Calculated properties

1. Sr2OsH6 [Fm-3m]: r2SCAN+rVV10 scattering efficiency S of the strongest band at Raman shifts from 1500 to 3000 cm⁻¹ 265.8 10⁻⁹ per cm and steradian
2. tetragonal ScVGeH [I4/mmm]: PBEsol e-ph-limited resistivity at 300 K, minimised over current direction 17.45 uOhm cm, resistivity anisotropy ρ$_{max}$/ρ$_{min}$ 3.02, electron-phonon resistivity at 77 K in the Ziman approximation 2.29 uOhm cm, temperature coefficient of resistivity (TCR) due to electron-phonon scattering at 300 K 0.40 % per K, electron momentum relaxation time at 300 K (Drude model) 15.1 fs, DFT-PBEsol intraband plasma frequency 3.80 eV
3. orthorhombic Lu$_2$FeCF$_2$ [Immm]: r2SCAN+rVV10 mass density 9.29 g/cm^3, cohesive energy 6.08 eV atom⁻¹, DOS at the Fermi level 0.407 per eV per atom
4. rhombohedral NaGeP [R3m]: PBE maximum eigenvalue of the hole effective-mass tensor 2.52 m₀, density of states effective mass of holes m$_{dh}$ 3.49 m₀, energy separation between the highest and second-highest valence bands at the VBM k-point 1.60 eV, minimum VB1–VB2 splitting over states near the VBM 0.54 eV, p-type N$_v$*K* 21.5
5. rhombohedral Pb$_2$ZnTeO$_6$ [R3m]: HSE06 calculated minimum direct band gap 3.00 eV
6. monoclinic Hf$_2$GeN$_2$I$_4$ [Pm]: r²SCAN optical permittivity ε$_{opt}$ 5.91
7. monoclinic yttrium mercury indium bromide (Y$_3$HgInBr$_{12}$) [C2]: r2SCAN+rVV10 calculated Kane energy E$_P$ of the lowest direct interband transition 0.00 eV
8. orthorhombic lithium zinc zirconium oxide (Li$_2$ZnZrO$_4$) [Imm2]: r²SCAN mass density 4.88 g/cm^3, cohesive energy 5.29 eV atom⁻¹